Al1 Ti2 W1 in P4/mmm, No. 123 / optB88-vdW / atomic volume 16 A^3/atom
ordered HgSn₀.₅Ge₀.₅As₂ in I4̄, No. 82 / r2SCAN+D3(BJ)-ATM / calculated Eg 0.0 eV
Ag2 Ni1 Si1 in I4̄m2, No. 119 / PET-OMat-S (machine-learned potential) / E_f 0.2 eV atom⁻¹
Cu1 Li1 S1 in F4̄3m, No. 216 / r²SCAN / atomic volume 14 A^3/atom
In1 Sb1 Sn1 in P3m1, No. 156 / HSE / average DOS within approximately ±0.4 eV of the Fermi level 0.320 states/eV per atom
L12 AlCu₃ / rVV10 (remark: without LO-TO splitting) / top zone-centre optical mode 283 1/cm
F2 Hf1 N2 O6 in P3̄m1, No. 164 / r2SCAN+D3(BJ) / CBM effective mass 0.85 m₀
TiMoSe3Te in P3m1 / r2SCAN+rVV10 / E_f -0.8 eV atom⁻¹
Hf1 Ir1 Mg1 Zn1 in F4̄3m, No. 216, cell parameters taken from MgTiIrZn / r²SCAN / average DOS within approximately ±0.2 eV of the Fermi level 0.491 states/eV per atom / mean magnitude of the group velocity on the Fermi surface 5.240 10⁵ m/s / Drude ħω_p (rms average over x, y and z) 4.976 eV / ρ0λ averaged over transport directions 10.84 10⁻¹⁶ Ω m²
RbSrCaO6I in R3, at 5 GPa / HLE16 / average high-frequency dielectric constant 2.833 / isotropically averaged refractive index n(λ → ∞) 1.683 / birefringence (ne − no) 0.021
PdB4 in R-3m / optB88-vdW / average DOS within approximately ±0.2 eV of the Fermi level 0.122 states/eV per atom
Mg2SCl2 in P-3m1 / r2SCAN+D3(BJ) (remark: doubtful) / hole conductivity effective mass (directional harmonic mean) 0.687 m₀